Q: What does LAK on r2SCAN geometries give for an H atom (neighbours Zn at 1.83 Å (which has 4 O); nearest O at 2.16 and 2.39 Å) with the most spin in its sphere at interstitial H (charge 0; as H on metal; nearest metals Zn at 1.8 Å, Ga at 2.2 Å, Zn at 2.4 Å, Zn at 2.6 Å and Ga at 2.7 Å) in amorphous InGaZnO4 generated with a cooling rate of 3 K/ps (remark: a learned potential made the glass; this form is never the stable one in HSE06)?
A: The ¹H Fermi contact hyperfine coupling is 986 MHz, the ¹H HFCC (smallest-magnitude principal component) is 982 MHz, the intermediate-magnitude principal value of the ¹H hyperfine tensor is 986 MHz and the largest-magnitude eigenvalue of the ¹H hyperfine matrix is 990 MHz.